First-principles data

[HISS] NbCr2C2 (R-3m) (remark: doubtful: the cell isn't fully relaxed): volume = 10.1 Å³/atom
[DFT-PBEsol] RbMgBi (P4/nmm): volume = 35.1 Å³/atom
[DFT-PBEsol] Ta3Nb2Zn (P4/mmm): volume = 16.9 Å³/atom
[vdW-DF-C09] ordered Mg0.25Zn0.75S0.75Se0.25 (Cm): volume = 20.9 Å³/atom
[mBEEF] Ga3Al2N5 (I-4m2): volume = 10.9 Å³/atom
[DFT-PBEsol] VWCN (R-3m): volume = 9.5 Å³/atom
[GFN1-xTB (tight binding)] PbSi7C8 (F-43m): volume = 11.9 Å³/atom
[PBEsol+D3(BJ)] InSeS (P2_1/c): volume = 24.0 Å³/atom
[PET-MAD-S 1.6 (machine-learned potential)] Ru5Cu (P-62m): volume = 13.2 Å³/atom
[DFT-PBEsol] Nb6C2ON3 (Cm), -2.4% equibiaxial strain in (001): volume = 11.1 Å³/atom
[DFT-PBEsol] Ni3In2Se2 (R-3m), -1.5% biaxial strain in the (11-20) plane: volume = 16.3 Å³/atom
[DFT-PBEsol] TiCuGeSi (P4/nmm): volume = 14.0 Å³/atom